Computed values

- amorphous SiO₂/predominantly crystalline HfO₂ with an oxide layer of 75% lutetium and 25% aluminum: r2SCAN with HSE06's opening (remark: a learned potential made the glass) calculated slab bandgap 4.939 eV